NaMnInS3 (space group R3m) | r²SCAN | magnetisation with spins free to turn: 0.00 T | net moment per magnetic atom with spins free to turn: 0.00 μB
hexagonal FeInO₃ | r2SCAN+U | magnetisation with spins free to turn: 0.00 T | net moment per magnetic atom with spins free to turn: 0.00 μB
LiMnF3 (space group R3m) | r2SCAN+U | magnetisation with spins free to turn: 0.00 T | net moment per magnetic atom with spins free to turn: 0.00 μB
rhombohedral Fe₂O₄Zn (space group R3̄m) | r2SCAN+U | magnetisation with spins free to turn: 0.00 T | net moment per magnetic atom with spins free to turn: 0.00 μB
monoclinic Ge₂Mn₅Na₂O₁₀ (space group C2) | r2SCAN+U | magnetisation with spins free to turn: 0.12 T | lead of the lowest order, collinear or not, over parallel spins: 122 meV per magnetic atom
monoclinic FeGaO₃ (space group Cm) | r²SCAN | magnetisation with spins free to turn: 0.00 T | lead of the lowest order, collinear or not, over parallel spins: 260 meV per magnetic atom
antiperovskite Mn₃NSn | r²SCAN | magnetisation with spins free to turn: 0.00 T | lead of the lowest order, collinear or not, over parallel spins: 210 meV per magnetic atom
Fe3CrO6 (space group Cm) | r2SCAN+U | magnetisation with spins free to turn: 0.16 T | lead of the lowest order, collinear or not, over parallel spins: 199 meV per magnetic atom
NaMnF3 (space group R3m) | r2SCAN+U | magnetisation with spins free to turn: 0.00 T | net moment per magnetic atom with spins free to turn: 0.00 μB